{"formula": "Zr₂₆RuO₅₄ (zirconium ruthenium oxide)", "sg": "Fm3̄m, #225", "xc": "r2SCAN", "E_form [eV/atom]": -3.59}
{"formula": "CaCu₃Ga₂Sb₂O₁₂", "sg": "Pn3̄, #201", "xc": "r2SCAN", "largest local moment [μB]": 0.68, "magnetization [T]": 0.17, "energetic preference for ferromagnetism over the lowest-lying alternative ordering [meV per magnetic atom]": 1}
{"formula": "TaNiB₂ (tantalum nickel boride)", "sg": "Pnma, #62", "xc": "r2SCAN", "G-modulus [GPa]": 197, "Young's modulus of elasticity [GPa]": 486}
{"formula": "Sr₂La₂O₅ (strontium lanthanum oxide)", "sg": "R3̄m, #166", "xc": "PBE0", "electronic band gap at the PBE0 level [eV]": 5.79}
{"formula": "MgAl₂Se₄ (magnesium aluminum selenide)", "sg": "R3̄m, #166", "case": "(0001) facet", "xc": "band alignment in G0W0 (on r2SCAN's bands)", "G0W0 ionization potential [eV]": 6.32, "depth of the G0W0 quasiparticle conduction band edge below the vacuum level [eV]": 3.45}
{"formula": "Cu₂ZnSnS₄ (copper zinc tin sulfide)", "sg": "Pc, #7", "case": "(010) facet", "xc": "HSE06, as a correction to r2SCAN+rVV10", "HSE06 E_vac − E_VBM at the most stable surface [eV]": 5.76, "E_vac − EC (HSE06) [eV]": 4.39, "experimental value": "Cu2ZnSnS4 (I-4): ionisation energy = 5.28 eV (single crystal, XPS)"}
{"formula": "YMoF6", "sg": "R-3", "xc": "r2SCAN+U", "G-modulus [GPa]": 14, "Young's modulus of elasticity [GPa]": 23}
{"formula": "CuGeAsTe", "sg": "R3m", "case": "neutral Cu vacancy", "xc": "r2SCAN+rVV10", "change in total supercell magnetisation on introducing a vacancy [μB]": 0.00}
{"formula": "Nb3Ge2", "sg": "P4/mbm", "xc": "r2SCAN+rVV10", "E_form [eV/atom]": -0.52}
{"formula": "intermetallic LaAl₄", "sg": "I4/mmm, #139", "xc": "r2SCAN+rVV10", "mean atomic volume [Å³/atom]": 21.1}
{"formula": "Li₅Ni₂Fe₅O₁₂ (lithium nickel iron oxide)", "sg": "C2, #5", "xc": "r2SCAN+U", "density ρ [g/cc]": 4.80, "signed distance to the hull of all other phases (positive above) [meV per atom]": 23}
{"formula": "intermetallic InGaBi₂ (110)", "sg": "I4̄2d, #122", "xc": "r2SCAN", "remark": "on (110), next to Bi and Ga", "Ea(H₂(g) dissociative adsorption, r2SCAN) [eV]": 1.162, "H₂ dissociated-state energy with the fragments next to each other (r2SCAN meta-GGA) [eV]": 0.44, "transition-state (TS) energy for H₂ splitting at the r2SCAN level [eV]": 1.16}
{"formula": "Hf₈C₄N (0001)", "sg": "R3̄m, #166", "xc": "r2SCAN", "γ_surf [J m⁻²]": 1.86}
{"formula": "Lu₂Sn₂O₇ (lutetium tin oxide)", "sg": "Fd3̄m, #227", "xc": "r2SCAN", "E_form [eV/atom]": -2.79}
{"formula": "intermetallic Hf₆RuPb₂", "sg": "P6̄2m, #189", "xc": "r2SCAN", "calculated bandgap [eV]": 0.00}
{"formula": "Ru3Si", "sg": "P4/mmm", "case": "(102) surface", "xc": "r2SCAN", "r2SCAN molecular adsorption energy of H₂O [eV]": -0.49}
{"formula": "FeSb₂Se₄ (102̄)", "sg": "C2/m, #12", "xc": "r2SCAN+rVV10", "γ_surf [J m⁻²]": 0.38}
{"formula": "V6NiGa", "sg": "Pm-3", "xc": "r2SCAN", "E_form [eV/atom]": -0.19}
{"formula": "intermetallic FeAl (110)", "sg": "P4/mmm, #123", "xc": "r2SCAN", "remark": "on (110), next to Fe", "Ea(CH₄(g) dissociative adsorption, r2SCAN) [eV]": 1.253, "transition-state (TS) energy for CH₄ splitting at the r2SCAN level [eV]": 1.25}
{"formula": "Sc₄PS₃", "sg": "I4/mmm, #139", "xc": "r2SCAN", "E_form [eV/atom]": -2.05}
{"formula": "intermetallic PdAu", "sg": "R3̄m, #166", "xc": "r2SCAN+rVV10", "mean atomic volume [Å³/atom]": 15.9}
{"formula": "Cd₁₅BeO₁₆ (cadmium beryllium oxide)", "sg": "Im3̄m, #229", "case": "no spin", "xc": "HSE06", "mean atomic volume [Å³/atom]": 12.6}
{"formula": "Sc₁₁Ge₁₀ (scandium germanide)", "sg": "I4/mmm, #139", "case": "(110) facet", "xc": "r2SCAN", "γ_surf [J m⁻²]": 1.31}
{"formula": "Bi₈In₃GaNb₄O₂₈", "sg": "P2/m, #10", "xc": "HSE06", "calculated fundamental gap including spin–orbit effects [eV]": 2.56, "density ρ [g/cc]": 8.06, "signed distance to the hull of all other phases (positive above) [meV per atom]": 64}